{"formula": "hydroxylated tetragonal SrTiO3(001), SrO-ended, with 3.3 OH that bridge two Sr and 3.3 lattice OH per nm²", "case": "band of the O-H stretch of OH bonded to two Sr (4 modes per cell), 1.2 nm² cell", "xc": "DFT-PBEsol", "remark": "such values missed their lab check in r2SCAN+rVV10; the real surface's full reconstruction is left out", "harmonic vibrational frequency (intensity-weighted average) [cm-1]": 3752}
{"formula": "gas-phase proton-transfer reaction TiI4 + H2O2 → Ti(OOH)I3 + HI", "xc": "r²SCAN-D4//ωB97X-D3(BJ)", "remark": "the same calculation in ωB97M-V missed its lab check on activation energies", "enthalpy of activation at 298 K (singlet pathway, from separated reactants) [kJ mol⁻¹]": -16.8}